Simulation summary

Crystal & Case & Functional & Remark & Shortest interatomic distance from Mo [angstrom] \\
\hline
one additional Mo atom in an amorphous SiOₓ network with x = 1.75 & total cell charge 0, mean over cells of the lowest-energy site & DFT-r2SCAN & this method missed its lab check; the glass is a bond-switching model & 1.98 \\